| Compound | Symmetry | Method | Result |
|---|---|---|---|
| C7H6AgF3N2O2 | P-1 | r2SCAN+rVV10 | avg. Bader vol. (Ag) 21.4 Å^3; avg. Bader vol. (C) 8.3 Å^3; avg. Bader vol. (O) 15.8 Å^3; avg. Bader vol. (N) 13.2 Å^3; avg. Bader vol. (H) 4.9 Å^3; avg. Bader vol. (F) 14.7 Å^3 |
| Co6Sn5B2 | P-62m | r²SCAN | avg. Bader vol. (Co) 12.2 Å^3; avg. Bader vol. (Sn) 18.5 Å^3; avg. Bader vol. (B) 7.4 Å^3 |
| Hg2AsBr | Pmma | r2SCAN+rVV10 | avg. Bader vol. (Hg) 28.1 Å^3; avg. Bader vol. (As) 27.0 Å^3; avg. Bader vol. (Br) 36.1 Å^3 |
| TbAuSn | P6_3mc | r²SCAN | avg. Bader vol. (Tb) 17.9 Å^3; avg. Bader vol. (Au) 27.4 Å^3; avg. Bader vol. (Sn) 25.4 Å^3 |
| Rb2TaPd3S6 | Fmmm | r²SCAN | avg. Bader vol. (Rb) 29.0 Å^3; avg. Bader vol. (Pd) 19.6 Å^3; avg. Bader vol. (Ta) 12.0 Å^3; avg. Bader vol. (S) 26.9 Å^3 |
| V4Rh3Pt | Pmma | r²SCAN | avg. Bader vol. (V) 9.8 Å^3; avg. Bader vol. (Rh) 17.1 Å^3; avg. Bader vol. (Pt) 19.3 Å^3 |
| Ni2VGa | P4/mmm | r²SCAN | avg. Bader vol. (Ni) 13.0 Å^3; avg. Bader vol. (V) 10.4 Å^3; avg. Bader vol. (Ga) 11.7 Å^3 |
| Sc4Zr2Sn3C3 | C2/c | r²SCAN | avg. Bader vol. (Sc) 10.9 Å^3; avg. Bader vol. (Zr) 14.3 Å^3; avg. Bader vol. (Sn) 31.6 Å^3; avg. Bader vol. (C) 17.0 Å^3 |
| Ca6Pb2NCl | Fm-3m | r2SCAN+rVV10 | avg. Bader vol. (Ca) 15.4 Å^3; avg. Bader vol. (Pb) 61.4 Å^3; avg. Bader vol. (N) 18.6 Å^3; avg. Bader vol. (Cl) 26.2 Å^3 |
| Pt3Ge4 | R-3m | r²SCAN | avg. Bader vol. (Pt) 20.8 Å^3; avg. Bader vol. (Ge) 15.3 Å^3 |
| La8CoRuRh2 | P2/m | r²SCAN | avg. Bader vol. (La) 31.2 Å^3; avg. Bader vol. (Co) 29.1 Å^3; avg. Bader vol. (Ru) 35.8 Å^3; avg. Bader vol. (Rh) 35.2 Å^3 |
| C14H12N4O5 | P-1 | r2SCAN+rVV10 | avg. Bader vol. (C) 9.6 Å^3; avg. Bader vol. (H) 5.9 Å^3; avg. Bader vol. (O) 15.6 Å^3; avg. Bader vol. (N) 10.1 Å^3 |
| MnNi5 | Cmmm | r²SCAN | avg. Bader vol. (Mn) 10.0 Å^3; avg. Bader vol. (Ni) 11.2 Å^3 |
| La3IrPt2Ga3 | P-62m | r²SCAN | avg. Bader vol. (La) 20.9 Å^3; avg. Bader vol. (Ir) 24.7 Å^3; avg. Bader vol. (Pt) 26.9 Å^3; avg. Bader vol. (Ga) 17.5 Å^3 |
| HgVBr3 | P-1 | r2SCAN+U+rVV10 | avg. Bader vol. (Hg) 41.6 Å^3; avg. Bader vol. (V) 10.2 Å^3; avg. Bader vol. (Br) 32.7 Å^3 |
| strontium zinc oxysulfide | Pca2_1 | r²SCAN | avg. Bader vol. (Sr) 18.2 Å^3; avg. Bader vol. (Zn) 12.1 Å^3; avg. Bader vol. (O) 15.3 Å^3; avg. Bader vol. (S) 32.5 Å^3 |
| ThHTeBr | R3m | r2SCAN+rVV10 | avg. Bader vol. (Th) 21.2 Å^3; avg. Bader vol. (H) 7.7 Å^3; avg. Bader vol. (Te) 41.7 Å^3; avg. Bader vol. (Br) 34.7 Å^3 |
| Pt14AgSb | Cmmm | r²SCAN | avg. Bader vol. (Pt) 16.1 Å^3; avg. Bader vol. (Ag) 13.7 Å^3; avg. Bader vol. (Sb) 14.9 Å^3 |
| ScRuPtGa | F-43m | r²SCAN | avg. Bader vol. (Sc) 9.1 Å^3; avg. Bader vol. (Ru) 18.1 Å^3; avg. Bader vol. (Pt) 21.1 Å^3; avg. Bader vol. (Ga) 12.2 Å^3 |
| TiTa2Al2 | P4/mbm | r²SCAN | avg. Bader vol. (Ti) 12.0 Å^3; avg. Bader vol. (Ta) 21.5 Å^3; avg. Bader vol. (Al) 13.6 Å^3 |
| LaPd3Si | Imma | r²SCAN | avg. Bader vol. (La) 21.8 Å^3; avg. Bader vol. (Pd) 20.7 Å^3; avg. Bader vol. (Si) 14.0 Å^3 |
| CsTm(SeO3)Cl2 | P2_1/c | r²SCAN | avg. Bader vol. (Cs) 38.6 Å^3; avg. Bader vol. (Tm) 12.6 Å^3; avg. Bader vol. (Se) 18.5 Å^3; avg. Bader vol. (Cl) 35.8 Å^3; avg. Bader vol. (O) 15.1 Å^3 |
| TiNbAs | Pnma | r²SCAN | avg. Bader vol. (Ti) 11.7 Å^3; avg. Bader vol. (Nb) 16.9 Å^3; avg. Bader vol. (As) 21.4 Å^3 |
| FePd9Au2 | P4/mmm | r²SCAN | avg. Bader vol. (Fe) 10.6 Å^3; avg. Bader vol. (Pd) 15.2 Å^3; avg. Bader vol. (Au) 17.3 Å^3 |